Simulation summary

heavily doped SiGe (F-43m) with 1.56% substitution of Ge by Zn ([Zn] = 3.7×10²⁰ cm⁻³) (long-range-ordered alloy, regularly spaced neutral dopants, constrained to the pristine r2SCAN cell, no SO coupling) was studied in r2SCAN (remark: not checked against measurements), where its Fermi level below the valence band edge (undoped host with as many holes in jellium) equals 0.295 eV.
Within r²SCAN on r²SCAN+rVV10 geometries, a C atom (in C12H10Co2O6; bonded to 3 C and Co) of reacted dicobalt hexacarbonyl tert-butylacetylene (rearranged) on clean m-HfO$_2$(-111) (coverage = 0.76/nm2) (remark: other products may be lower) is found to have a Bader charge of C (ground state) of -0.11 e.
Within (RPA+rSE)@PBEsol//r²SCAN+rVV10, the reaction HBr(g) → HBr(surface, split or whole) on tetragonal SrTiO$_3$(001) surface with SrO termination, bare to begin with, plus 5.0 adsorbed HBr per nm² (A = 1.21 nm² per surface cell) (remark: not checked against measurements; a rebuilt layer, which a real surface needn't reach; rSE may overbind here) is found to have a mean reaction energy (from zero up to this coverage) of -2.09 eV.
An O atom (bonded to 2 In and 1 Ga; to 2 In and 2 Ga without the defect; 3.22 Å from the defect) at an O vacancy (charge +2; the missing O was bonded to 3 In; nearest metals In at 2.2 Å, In at 2.3 Å, In at 2.4 Å, Ga at 3.6 Å and Ga at 3.8 Å) in amorphous In-Ga mixed oxide with a molar In-to-Ga ratio of 3:1 was studied in r2SCAN (remark: not checked against measurements; a learned potential made the glass; includes a lasting rearrangement of the glass; without the cell's charged background, about 0.2 eV higher per unit of positive charge; with the core hole its sign may differ), where its initial-state O 1s binding-energy shift (relative to its element's mean in the defect-free film) equals 0.82 eV and its initial-state O 1s binding-energy shift (relative to the same atom without the defect) equals 0.28 eV.
Zn hopping between interstitial positions in sinoite (disilicon dinitride oxide) (path: the lowest for long-range travel along one line, charge +2) was studied in PBEsol (remark: not checked against measurements), where its migration barrier equals 0.64 eV, its migration volume (positive if pressure raises the barrier) equals 13.4 Å³, its slope of the migration barrier with tensile biaxial strain in the (001) plane equals -174 meV/% and its slope of the migration barrier with tensile strain under uniaxial stress along [100] equals 5 meV/%.
Randomly placed Cu atoms on Ir sites in Ir [Fm-3m] (12.0 per 100 lattice sites, atoms at rest, averaged over directions) was studied in PBEsol + Kubo-Greenwood, where its residual resistivity equals 39.6 μΩ cm and its residual resistivity per defect concentration equals 3.3 μΩ cm per % of sites.
The vacancy–Zn complex (VAs–ZnGa) in zinc-blende gallium arsenide (charge +1, spin 1/2, about Cs symmetry, nucleus: Ga with 3 As at 2.45 to 2.46 Å, with the most spin) was studied in DD-PBE0 on HSE06 geometries (remark: this charge is never the stable one), where its net spin on the atom (in its Voronoi cell) equals 0.363 electrons.
Substitutional Gd on the Mo site (GdMo) in 2H-molybdenum diselenide (atoms exchanged with reservoirs of the pure elements) was studied in r²SCAN+rVV10 with HSE06 band edges (remark: the guest's 4f shell is frozen; not checked against measurements), where its formation energy with Fermi level in mid gap equals -0.03 eV and its most stable charge with Fermi level in mid gap equals -1 e.